RPBE on r²SCAN+rVV10 geometries predicts that an MFM capacitor at V = 0 (film: Pca21 Hf₀.₅Zr₀.₅O₂ (111), both electrodes: Ru (0001)) (6 cation planes thick, ordered alloy, hcp Ru strained to fit the film, abrupt single-domain model, polarization counted from cubic fluorite, with Si in place of all the outermost cations at its top interface, at the top electrode) (remark: the same calculation in r2SCAN+rVV10 missed its lab check; includes any change in the interface's bonding) has a ΔφBn on switching P from pointing toward the electrode to pointing away from it of -0.60 eV.